Pd7InSb2 (I4/mmm, No. 139) by PBEsol => density of states within about 0.4 eV of the Fermi energy 0.327 states/eV per atom
Sb4AsTe7 (P-3m1), Cl substituting for Te (site 4 of 4), 3.57% Cl by r2SCAN => density of states within about 0.4 eV of the Fermi energy 0.372 states/eV per atom
FeCo2Ge2 (Pmma, No. 51) by optB86b-vdW => density of states within about 0.4 eV of the Fermi energy 0.884 states/eV per atom, spin polarization ratio near the Fermi energy -30.23 %, maximum atom-resolved spin moment 2.115 Bohr magnetons
IrCo2Al3 (P4/mmm, No. 123) by rVV10 => density of states within about 0.4 eV of the Fermi energy 0.366 states/eV per atom, spin polarization ratio near the Fermi energy 15.12 %, maximum atom-resolved spin moment 0.195 Bohr magnetons
Au (R-3m, No. 166), neutral O interstitial (O_i), 27-atom supercell by r2SCAN+D3(BJ) (remark: doubtful) => density of states within about 0.4 eV of the Fermi energy 0.234 states/eV per atom
Sn3Ge2S2Se8 (P-3m1), Bi substituting for S, 1 in 6 by optB86b-vdW => density of states within about 0.4 eV of the Fermi energy 0.435 states/eV per atom
WC-type HfS (P-6m2, No. 187), Cl on the S site (ClS), 1-in-18 replacement by PBEsol => density of states within about 0.4 eV of the Fermi energy 0.256 states/eV per atom
Sc3Ni8In (R3m, No. 160) by HISS => density of states within about 0.4 eV of the Fermi energy 0.499 states/eV per atom
YIrSi (Pnma, No. 62), neutral Ir-on-Y antisite defect (IrY), 24-atom supercell by v2-sregTM => density of states within about 0.4 eV of the Fermi energy 0.376 states/eV per atom
SrMg2Rh (R3m), neutral Rh vacancy, 32-atom cell by PBEsol => density of states within about 0.4 eV of the Fermi energy 0.536 states/eV per atom
CrPt6Au (P4/mmm) by r2SCAN+rVV10 => density of states within about 0.4 eV of the Fermi energy 1.033 states/eV per atom, spin polarization ratio near the Fermi energy 26.57 %, maximum atom-resolved spin moment 2.886 Bohr magnetons
Hf2Si (I4/mcm), Pd substituting for Si, 25% Pd by WC => density of states within about 0.4 eV of the Fermi energy 0.719 states/eV per atom
A15 Nb3Si (Pm-3n, No. 223), Bi on the Si site (BiSi), 25% Bi doping by HSE06 => density of states within about 0.4 eV of the Fermi energy 0.817 states/eV per atom
Ru2Cu7PtAl4 (Amm2, No. 38) by PBEsol => density of states within about 0.4 eV of the Fermi energy 0.648 states/eV per atom, largest normal-mode wavenumber at the simulation cell's Brillouin-zone center 369.4 cm⁻¹, RuCu4Al2–RuPt4Al2 mixing energy (I4mm endmembers as reference) -49.54 meV atom⁻¹
Ta4RuRh3Ga2Al2 (Imm2, No. 44) by PBEsol (remark: doubtful: it relaxed to a cell whose proportions differ from the given one's by over 8%) => density of states within about 0.4 eV of the Fermi energy 0.450 states/eV per atom, shear modulus (VRH average) 70.90 GPa, VRH Young's modulus 191.7 GPa, largest normal-mode wavenumber at the simulation cell's Brillouin-zone center 355.0 cm⁻¹, Ta2Rh2GaAl–Ta2Ru2GaAl mixing energy (P-6m2 endmembers as reference) -11.51 meV atom⁻¹, Poisson's ratio (Voigt–Reuss–Hill average) 0.352
TaCu2Al (P4/mmm), neutral Al-on-Cu antisite, 32-atom cell by SOGGA11 => density of states within about 0.4 eV of the Fermi energy 0.447 states/eV per atom
CoAu2Cu3Sn6 (P3m1, No. 156), Zn on the Cu site (ZnCu) (next to 1 Co, 1 Cu and 6 Sn), 1-in-9 replacement by HSE06 => density of states within about 0.4 eV of the Fermi energy 0.350 states/eV per atom
La2Pt3AgGe4 (P-4m2), neutral Ge-on-Pt antisite (5-fold site), 30-atom cell by PBEsol => density of states within about 0.4 eV of the Fermi energy 0.424 states/eV per atom
Ir7Co (Fm-3m, No. 225), Al on the Co site (AlCo), 1-in-4 replacement by r2SCAN => density of states within about 0.4 eV of the Fermi energy 0.798 states/eV per atom, spin polarization ratio near the Fermi energy -6.00 %, total spin moment per cell 10.04 Bohr magnetons, maximum atom-resolved spin moment 2.245 Bohr magnetons
HfTi5Nb2N8 (I4/mmm), neutral N interstitial, 32-atom cell by r2SCAN => density of states within about 0.4 eV of the Fermi energy 0.394 states/eV per atom
Ti3Rh6FeCo2 (C2/m, No. 12) by AM05 (remark: not the ground state) => density of states within about 0.4 eV of the Fermi energy 1.083 states/eV per atom, spin polarization ratio near the Fermi energy -9.88 %, maximum atom-resolved spin moment 2.232 Bohr magnetons
PtCuTe4 (P2/m, No. 10), Ag on the Cu site (AgCu), 1-in-8 replacement by v2-sregTM => density of states within about 0.4 eV of the Fermi energy 0.487 states/eV per atom
Sc4Pt2Zn (R-3m, No. 166) by AM05 => density of states within about 0.4 eV of the Fermi energy 0.760 states/eV per atom
TiMo3Se8 (P-6m2, No. 187) by GFN1-xTB (tight binding) (remark: doubtful: it relaxed to a cell whose proportions differ from the given one's by over 8%) => density of states within about 0.4 eV of the Fermi energy 0.328 states/eV per atom
Ti5Mo2C7 (R-3m), V substituting for Ti (site 1 of 3), 6.67% V by PBEsol => density of states within about 0.4 eV of the Fermi energy 0.286 states/eV per atom
D022 HfGa3, Sn on the Ga site (SnGa) (site 2 of 2), 1-in-27 replacement by PBEsol => density of states within about 0.4 eV of the Fermi energy 0.264 states/eV per atom
Al (I4/mmm, No. 139), substitutional vanadium, 1-in-36 replacement by r2SCAN-L => density of states within about 0.4 eV of the Fermi energy 0.426 states/eV per atom
Mo3Rh5 (Amm2, No. 38), Ta on the Mo site (TaMo) (site 3 of 3), 1-in-12 replacement by PBEsol => density of states within about 0.4 eV of the Fermi energy 0.794 states/eV per atom
HfCoIn5 (P4/mmm, No. 123) by HSE06 => density of states within about 0.4 eV of the Fermi energy 0.357 states/eV per atom
Nb4AlC2P (P-6m2), neutral C-on-P antisite, 32-atom cell by v2-sregTM => density of states within about 0.4 eV of the Fermi energy 0.387 states/eV per atom
Hf2Cu2Ga (P4/mbm, No. 127), neutral native Cu interstitial (Cu_i), 30-atom supercell by BEEF-vdW => density of states within about 0.4 eV of the Fermi energy 0.634 states/eV per atom
NiBi2O6 (Pnnm, No. 58), neutral O vacancy (VO) (site 1 of 2), 36-atom supercell by HSE06 => density of states within about 0.4 eV of the Fermi energy 0.091 states/eV per atom